First-principles data

[HSE06+rVV10 on r²SCAN+rVV10 geometries] single platinum atom on free-standing graphene with a divacancy whose 4 rim carbons each carry one H (remark: the same calculation in r2SCAN+rVV10 missed its lab check; the highest hop lies on one face, not in the crossing): transition-state energy relative to the isolated atom, for passage through the sheet = -1.25 eV, energy at the top of the pass-through path measured from the adatom state on the pristine monolayer = 0.35 eV
[r²SCAN-D4//PBE0-D3(BJ)] gas-phase reaction NbCp(CO)4 → NbCp(CO)3 + CO (remark: not checked against measurements; a ground state's spin is unsure): heat of reaction, ΔH, at 298 K = 213.8 kJ mol⁻¹